Simulation summary

With r²SCAN+rVV10, we obtain for a surface Mo atom (bonded to H and 10 Mo, and to 3 C of the adsorbate; 0.2 Å above the adsorbate-free surface's top heavy atom) beside reacted Mo(C6H6)2 (split into C12H11Mo (on Mo) and H (on Mo)) on clean Mo(110) (adsorbed at an areal density of 0.89/nm²) (remark: other products may be lower) a Mo–H bond length of 1.86 Å, a shortest Mo–Mo bond length of 2.68 Å, a longest Mo–Mo bond length of 3.24 Å, a shortest Mo(surface)–C(adsorbate) bond length of 2.17 Å and a max. Mo-C bond length (substrate-adsorbate) of 2.52 Å.